Simulation summary

At the MVS level, Nb2Ti3S2Se8 (space group No. 156) (fixed Nb2Sn3S2Se8 cell) shows a computed band gap of 0.00 eV.
At the DFT-HSE06 level, K2TeCl4Br2 (space group No. 139) shows a computed band gap of 2.94 eV.
At the DFT-PBEsol level, W3TaB4 (space group No. 38) (+2% biaxial strain parallel to (100)) shows a computed band gap of 0.00 eV.
According to optB88-vdW, Pb2Zn3S5 (space group R3m) (at 4.5 GPa) has a computed band gap of 0.49 eV.